{"formula": "orthorhombic CHf₃O₄", "sg": "Cmcm, No. 63", "xc": "r²SCAN, of the electrons alone, at long wavelengths", "optical anisotropy Δn": 0.292, "refractive index n": 2.312}
{"formula": "monoclinic Ag₂S₃SnTeZn", "sg": "Cm, No. 8", "xc": "r²SCAN, of the electrons alone, at long wavelengths", "optical anisotropy Δn": 0.050, "refractive index n": 2.836}
{"formula": "rhombohedral Lu₄O₉Sr₃", "sg": "R32, No. 155", "xc": "r²SCAN0, of the electrons alone, at long wavelengths", "optical anisotropy Δn": 0.029, "refractive index n": 1.839}
{"formula": "trigonal GeNdO₆Ta", "sg": "P312, No. 149", "xc": "r²SCANh, of the electrons alone, at long wavelengths", "optical anisotropy Δn": 0.125, "refractive index n": 1.968}
{"formula": "monoclinic Ge₃Ni₂O₈", "sg": "C2/m, No. 12", "xc": "HSE06, on the structure from r²SCAN+U, of the electrons alone, at long wavelengths", "optical anisotropy Δn": 0.080, "refractive index n": 1.942}
{"formula": "orthorhombic Li₂MgO₄Ti", "sg": "Pmn2₁, No. 31", "xc": "r²SCAN, of the electrons alone, at long wavelengths", "optical anisotropy Δn": 0.061, "refractive index n": 1.762}
{"formula": "6H-barium metatitanate", "expt.": "refractive index 2.2 (hexagonal, mean index); BaTiO3 (P4mm): size of the birefringence 0.056 (single crystal, at 546 nm, 298 K)", "xc": "r²SCANh, of the electrons alone, at long wavelengths", "optical anisotropy Δn": 0.060, "refractive index n": 2.259}
{"formula": "cubic O₂₀Sb₁₂Si", "sg": "I23, No. 197", "xc": "r²SCANh, of the electrons alone, at long wavelengths", "optical anisotropy Δn": 0.000, "refractive index n": 2.307}